{"compound": "H at an interstitial site near the interface between (0001)-oriented 4H-SiC and its Al2O3 overlayer", "system": "2.5 Å into the 4H-SiC from interface 1, the Si face, (0001), of 4H-SiC against Al2O3, bonded to 1 C + 1 Si at charge +1, bonded to 3 Si at charge -1, Fermi level at the VBM of 4H-SiC, against H2 molecules", "method": "r²SCAN", "remark": "one site in one model; its depth differs with its charge; not checked against measurements", "formation energy of the defect with charge q = +1 [eV]": 0.66}
{"compound": "TaNiP", "space_group": "Pnma", "system": "r2SCAN structure, axes b < a < c", "method": "GGA-PBEsol", "ballistic conductance per unit area across the (111) plane [×10¹⁵ S/m²]": 0.184}
{"compound": "alpha-alumina", "space_group": "R-3c", "system": "C_Al defect, charge 0, spin 1/2, about C3 symmetry, nucleus: Al with 6 O at 1.83 to 1.97 Å, 2.95 Å from the atom with the most spin, mean of 3 alike", "method": "HSE06", "remark": "the isotropic part lacks core polarization", "²⁷Al isotropic hyperfine coupling constant [MHz]": 5.98, "²⁷Al dipolar hyperfine coupling b (A∥ = a_iso + 2b) [MHz]": 0.97}
{"compound": "Mg2Ni3Si Laves phase", "method": "RPBE + Boltzmann transport", "remark": "the same calculation in r2SCAN missed its lab check", "ρa(673 K), phonon-limited [micro-ohm cm]": 60.6, "electrical resistivity due to phonon scattering at 673 K, current along c [micro-ohm cm]": 17.4, "average electrical resistivity over crystal directions at 673 K, phonon scattering only [micro-ohm cm]": 33.2}